Computed values

GGA-PBEsol gives LT-zirconium molybdate a wavenumber of the lowest-lying optical phonon at the Brillouin zone centre (negative if imaginary) of 28.15 cm-1, an average high-frequency dielectric constant of 3.754 and an orientationally averaged refractive index in the long-wavelength limit of 1.937.
PET-OMat-S (machine-learned potential) predicts that rhombohedral ordered Sn0.4Si0.4Ge0.2 [R3m] (ε_[0001] = -1.6%, uniaxial) has a wavenumber of the lowest-lying optical phonon at the Brillouin zone centre (negative if imaginary) of 35.36 cm-1.
SevenNet-0 (machine-learned potential) predicts that tetragonal TaZn3 [P4/mmm] (remark: doubtful: it relaxed to a cell whose proportions differ from the given one's by over 8%) has a V/N of 15.2 Å³/atom.
SOGGA11 predicts that Au5Si [P-62m] has a formation energy of 0.10 eV per atom.
MACE-MPA-0+D3(BJ) (machine-learned potential) predicts that rhombohedral Ca3Sb2S4Te2 [R-3m] has a bulk elastic modulus of 46 GPa.
optB88-vdW gives rhombohedral YHfN2 [R-3m] a formation energy of -2.14 eV per atom.
r²SCAN predicts that orthorhombic CdSi [Cmcm] has a density of states N(E) averaged over approximately EF ± 0.4 eV of 0.309 states/eV per atom.
PET-MAD-S 1.6 (machine-learned potential) predicts that FrCdCl3 [P63/mmc] has a formation energy of -1.80 eV per atom.
SevenNet-0 (machine-learned potential) gives orthorhombic ordered GeS0.25Se0.75 [Pmmm] (remark: without LO-TO splitting) a highest Γ-point phonon frequency of 166 cm-1.
GGA-PBEsol predicts that triclinic Ge2AlGa3O8 [P1] has an average high-frequency dielectric constant of 3.751 and an orientationally averaged refractive index in the long-wavelength limit of 1.937.
AM05 gives tetragonal RbCsAg4P2 [I-4m2] an orientationally averaged effective hole mass (harmonic average) of 0.386 mₑ.
PET-OMat-S+D3(BJ) (machine-learned potential) predicts that MgCd6SeTe6 [R3m] has a formation energy of -0.45 eV per atom.
r²SCAN predicts that L12 FePd3 [Pm-3m] has a V/N of 14.4 Å³/atom.
GGA-PBEsol gives Sn2Ge7Si3 [P3m1] (+1.5% shear strain between [1-100] and [11-20]) (remark: without LO-TO splitting) a highest Γ-point phonon frequency of 438 cm-1.
GGA-PBEsol predicts that Au3Cu2Sn [R32] has a wavenumber of the lowest-lying optical phonon at the Brillouin zone centre (negative if imaginary) of 16.77 cm-1.
r²SCAN predicts that orthorhombic InAl3PSb3 [Pmm2] has a wavenumber of the lowest-lying optical phonon at the Brillouin zone centre (negative if imaginary) of 44.65 cm-1.